Computed values

rev-vdW-DF2 run on adsorbed CH₃CH₂I on chd-precovered (1.9 nm⁻²) Ru(0001), 1.59 nm² cell, chd: 1,3-cyclohexadiene (remark: this method missed its lab check on clean surfaces; the clean surface's cell may differ in width) finished: change in adsorption energy from the clean surface (positive if weaker) = 0.18 eV